Q: What does r2SCAN+rVV10 give for C10H14LiN5O3 [P-1, triclinic]?
A: The bulk over shear modulus is 2.35, the longitudinal sound speed is 2.89 km/s, the transverse sound speed is 1.51 km/s, the mean sound speed is 1.69 km/s, the Debye temperature is 234 K and the minimum lattice thermal conductivity is 0.72 W/(m K).

Q: What does r2SCAN+rVV10 give for In2NaRbBr4 [P2/m, monoclinic]?
A: The energy above hull is 83 meV/atom, the cohesive energy is 2.89 eV/atom and the density is 3.96 g/cm³.